Computed values

Within RPBE on r2SCAN+rVV10 geometries, a polar orthorhombic Hf$_{0.5}$Zr$_{0.5}$O$_2$(001) thin film (space group Pca2_1) with rhodium (001) top and bottom electrodes shorted together (monodomain ordered-alloy ferroelectric 8 cation layers thick, fcc Rh constrained to its in-plane lattice, abrupt interfaces, polarization with respect to Fm-3m fluorite) (remark: the same calculation in HSE06 missed its lab check; the electrode is strained by up to 6.2%; an electrode reconstructed) is found to have a φ$_{Bn}$ at the interface where P points from the electrode into the film of 2.03 eV, an E$_C$ − E$_F$ at the interface that the polarisation points towards of 2.40 eV, a Schottky barrier for holes Φ$_{Bp}$ (P away from the contact) of 2.12 eV and a p-type SBH (polarization into the interface) of 1.76 eV.
the V/o-Hf$_{0.5}$Zr$_{0.5}$O$_2$/V stack in short circuit ((001)-oriented Pca2_1 film, (110)-oriented metal) (thickness 8 cation planes, chemically ordered alloy, bcc-V strained in plane to the ferroelectric, atomically sharp interfaces, monodomain, polarization with respect to the cubic fluorite phase) was studied in r2SCAN+rVV10 (remark: the same calculation in HSE06 missed its lab check), where its φ$_{Bn}$ at the interface where P points from the electrode into the film equals 1.08 eV, its E$_C$ − E$_F$ at the interface that the polarisation points towards equals 0.56 eV, its Schottky barrier for holes Φ$_{Bp}$ (P away from the contact) equals 3.52 eV and its p-type SBH (polarization into the interface) equals 4.04 eV.
Within TASK on r2SCAN+rVV10 geometries, the Mo/o-Hf$_{0.5}$Zr$_{0.5}$O$_2$/Mo stack in short circuit ((001)-oriented Pca2_1 film, (110)-oriented metal) (8 cation layers thick, ordered alloy, bcc Mo strained to match the film, abrupt interfaces, single domain, polarization relative to cubic fluorite, 1/2 extra F per outermost cation at the top interface, P pointing away from that interface) (remark: the same calculation in HSE06 missed its lab check) is found to have a φ$_{Bn}$ at the interface where P points from the electrode into the film of 1.71 eV, an E$_C$ − E$_F$ at the interface that the polarisation points towards of 1.83 eV, a Schottky barrier for holes Φ$_{Bp}$ (P away from the contact) of 3.62 eV and a p-type SBH (polarization into the interface) of 3.50 eV.
Within PBEsol with a finer k-mesh on r2SCAN+rVV10 geometries, a shorted capacitor of wurtzite GaN (0001) between Ir(111) electrodes (8 cation planes thick, fcc Ir strained to fit the film, abrupt single-domain model) (remark: the same calculation in HSE06 missed its lab check; in GaN, electron barriers came out too high and hole barriers too low) is found to have a φ$_{Bn}$ at the interface where P points from the electrode into the film of 0.80 eV, an E$_C$ − E$_F$ at the interface that the polarisation points towards of 1.34 eV, a Schottky barrier for holes Φ$_{Bp}$ (P away from the contact) of 1.10 eV and a p-type SBH (polarization into the interface) of 0.57 eV.
Within PBEsol with a finer k-mesh on r2SCAN+rVV10 geometries, the Co(0001)/w-Al$_{0.75}$Sc$_{0.25}$N(0001)/Co(0001) junction in short circuit (8 cation monolayers, zigzag-chain minority-cation order, hcp Co epitaxially strained to the film, abrupt interfaces, single-domain state) (remark: the same calculation in HSE06 missed its lab check; an electrode reconstructed) is found to have a φ$_{Bn}$ at the interface where P points from the electrode into the film of 1.69 eV, an E$_C$ − E$_F$ at the interface that the polarisation points towards of 1.97 eV, a Schottky barrier for holes Φ$_{Bp}$ (P away from the contact) of 1.91 eV and a p-type SBH (polarization into the interface) of 1.64 eV.
Within r2SCAN+rVV10, the Ir/o-HfO$_2$/Ir stack in short circuit ((001)-oriented Pca2_1 film, (111)-oriented metal) (8-cation-layer monodomain film, abrupt interfaces, face-centered cubic iridium strained to match, cubic fluorite as the polarization reference) (remark: the same calculation in HSE06 missed its lab check; the electrode is strained by up to 6.4%) is found to have a φ$_{Bn}$ at the interface where P points from the electrode into the film of 2.89 eV, an E$_C$ − E$_F$ at the interface that the polarisation points towards of 2.93 eV, a Schottky barrier for holes Φ$_{Bp}$ (P away from the contact) of 2.07 eV and a p-type SBH (polarization into the interface) of 2.03 eV.
a shorted capacitor of tetragonal (P4mm) PbTiO3 (001) between SrO-ended SrRuO3(001) electrodes (17 cation planes thick, ending in TiO2, at -2% biaxial strain, cubic perovskite SrRuO3 strained to fit the film, abrupt single-domain model) was studied in HSE06 band edges on the r2SCAN+rVV10 line-up (remark: this method missed its lab check; sensitive to spin; carriers spilled into the film in r2SCAN+rVV10, so barriers and fields reflect a pinned band edge, not the interface), where its φ$_{Bn}$ at the interface where P points from the electrode into the film equals 2.35 eV, its E$_C$ − E$_F$ at the interface that the polarisation points towards equals 0.01 eV, its Schottky barrier for holes Φ$_{Bp}$ (P away from the contact) equals 0.53 eV and its p-type SBH (polarization into the interface) equals 2.87 eV.
Within RPBE on r2SCAN+rVV10 geometries, a metal-ferroelectric-metal stack of (111)-oriented Pca2_1 ZrO$_2$ and N-terminated VN(111) at zero bias (6 cation layers, rock-salt VN strained to match the film, abrupt interfaces, single domain, polarization referenced to cubic fluorite) (remark: the same calculation in HSE06 missed its lab check; the electrode is strained by up to 6.5%; an electrode reconstructed) is found to have a φ$_{Bn}$ at the interface where P points from the electrode into the film of 0.94 eV, an E$_C$ − E$_F$ at the interface that the polarisation points towards of 1.29 eV, a Schottky barrier for holes Φ$_{Bp}$ (P away from the contact) of 3.00 eV and a p-type SBH (polarization into the interface) of 2.65 eV.